| Formula | Space group | Case | Method | Remark | Result | measured |
|---|---|---|---|---|---|---|
| Ir₂Mn₄Si | Pmmm | - | r2SCAN | - | formation enthalpy -0.37 eV/atom | - |
| ScHS | P6̄m2 | - | r2SCAN+rVV10 | - | shear modulus of elasticity 91 GPa; Young modulus 216 GPa | - |
| Au2SiTe3 | P1 | no spin | r2SCAN+rVV10 | - | V/N 28.9 Å³ per atom | - |
| silver aluminate | C2/m | - | r2SCAN | - | shear modulus of elasticity 26 GPa; Young modulus 69 GPa | - |
| germanium disulfide | P3̄m1 | - | r2SCAN | - | formation enthalpy -0.26 eV/atom | GeS2 (phase not stated): formation enthalpy = -125.4 kJ/mol, or -0.4332 eV/atom (298 K) |
| NbOsO₄ | P2₁2₁2 | - | r2SCAN | - | calculated smallest direct gap 0.60 eV | - |
| YMn2GaGe | I4mm | - | r2SCAN | - | crystal density 6.25 g/cc; energy above the convex hull of competing phases -17 meV atom⁻¹; E_coh 4.02 eV/atom; DOS at EF 0.44 per eV per atom | - |
| RaCdO2 | I4/mcm | - | r2SCAN | - | V/N 19.1 Å³ per atom | - |
| La3BiS3 | R3c | (10-10) surface | r2SCAN+rVV10 | may be polar | surface energy 0.80 J/m² | - |
| Pt₃Se₂ | R32 | - | r2SCAN+rVV10 | - | V/N 18.6 Å³ per atom | - |
| Co₂FeMn | Fm3̄m | - | OFR2 | - | formation enthalpy -0.12 eV/atom | - |
| In₃O₄ | R3m | - | r2SCAN | - | magnetic moment 0.00 μB/atom | - |
| Bi4TeS5 | Pmn21 | - | r2SCAN+rVV10 | - | formation enthalpy -0.40 eV/atom | - |
| Ru₇Si₈ | R3 | - | r2SCAN | - | V/N 13.4 Å³ per atom | - |
| Cr₂AuSbO₄ | P2₁/c | - | r2SCAN+U+rVV10 | - | magnetic moment 0.00 μB/atom | - |
| Al₅In₄Be₄LiSi₆N₂₀ | Pc | - | r2SCAN | - | formation enthalpy -1.13 eV/atom | - |